rev-vdW-DF2 gives the breakup of surface-bound HCOOH into adsorbed HCO and OH fragments on the (110) face of molybdenum already carrying 2.9 (CH₃)₃CN per square nanometer (1.75 nm² cell) (remark: not checked against measurements) a reaction energy for separately adsorbed reactants and products of -1.46 eV. harmonic transition-state theory on rev-vdW-DF2 predicts that the reaction of adsorbed Zn(C₂H₅)₂ with adsorbed WCl₆ to form adsorbed Zn(C₂H₅)₂Cl and WCl₅ on W(110) (remark: this method missed its lab check on barriers; only an estimate, as no saddle converged) has a log10 k_fwd (s⁻¹ per site, unit coverages) at 200 °C of 5.9, a log10 k_fwd (s⁻¹ per site, unit coverages) at 300 °C of 7.0 and a log10 k_fwd (s⁻¹ per site, unit coverages) at 400 °C of 7.8. r²SCAN+rVV10 predicts that a shorted capacitor of polar (Pca21) Hf0.5Zr0.5O2 (001) between Mo(110) electrodes (8 cation planes thick, ordered alloy, bcc Mo strained to fit the film, abrupt single-domain model, polarization counted from cubic fluorite, with Zr in place of all the outermost cations at its top interface, polarized toward the top interface, planes counted from the interface that the polarization points away from) (remark: not checked against measurements) has a polar cation–anion offset (out of plane, cation plane no. 2) of 0.30 Å, a polar cation–anion offset (out of plane, cation plane no. 3) of 0.31 Å, a polar cation–anion offset (out of plane, cation plane no. 4) of 0.31 Å, a polar cation–anion offset (out of plane, cation plane no. 5) of 0.32 Å, a polar cation–anion offset (out of plane, cation plane no. 6) of 0.32 Å and a polar cation–anion offset (out of plane, cation plane no. 7) of 0.33 Å. ωB97X-D3(BJ) predicts that gaseous NbF5(OMe2)⁻ (doublet, anion of: (dimethyl ether)pentafluoroniobium) has a Hirshfeld charge of the niobium atom of 0.73 e, a lowest Hirshfeld (stockholder) charge at any one fluorine centre of -0.39 e, a most positive Hirshfeld charge on a single F atom of -0.33 e, a Hirshfeld charge of the dimethyl ether ligand of 0.06 e, a Nb Hirshfeld spin population of 0.82 and a min. Hirshfeld spin on one F atom of 0.00. ωB97M-V with measured sublimation enthalpies predicts that NiCl₂(g) + 2/3 NH₃(g) → Ni(s) + 1/3 N₂(g) + 2 HCl(g) (remark: this method missed its lab check) has a ΔH(298 K) of reaction of -0.86 eV. TASK predicts that N on O's site near the interface of SiO2 on Si(001) (1.3 Å into the amorphous SiO2 from interface 2, at a site bonded to 2 Si) (remark: one site in one model; includes a wider rearrangement of the stack; the same calculation in HSE06 missed its lab check) has an effective correlation energy U for defect charge q = 0 of 0.05 eV. r²SCAN molecular dynamics gives one impact of a neutral 15 eV Ar atom on clean Ge(100) (p(2×2), buckled dimers) (incident along the normal, on a line that passes 1.00 Å from Ge 1.6 Å below the top and 1.57 Å from Ge 3.0 Å below the top, slab at 0 K, depths below the host's highest atom, negative above it) (remark: one trajectory, not a mean) a ΔE_pot(t = 1.3 fs) of -0.03 eV, a ΔE_pot(t = 8.9 fs) of 0.01 eV, a ΔE_pot(t = 16.6 fs) of 0.35 eV, a ΔE_pot(t = 24.4 fs) of 1.75 eV, a ΔE_pot(t = 33 fs) of 5.29 eV and a ΔE_pot(t = 39.2 fs) of 7.33 eV. r²SCAN ΔSCF on r²SCAN+rVV10 geometries predicts that a Zr atom (bonded to 4 N, and to 2 Ir of the surface) of intact adsorbed Zr(NEtMe)4 on clean Ir(111) surface (coverage 0.63 per nm²) (remark: not checked against measurements; less sure for a transition metal in a compound) has a core-level Zr 3d5/2 binding-energy shift (relative to Zr bonded to 4 N in gaseous Zr(NEtMe)4, after adding the adsorbate-free surface's work function) of 0.56 eV, an initial-state part of the Zr 3d5/2 shift (relative to Zr bonded to 4 N in gaseous Zr(NEtMe)4, after adding the adsorbate-free surface's work function) of 2.62 eV and a final-state (screening) part of the Zr 3d5/2 shift (relative to Zr bonded to 4 N in gaseous Zr(NEtMe)4, after adding the adsorbate-free surface's work function) of -2.06 eV.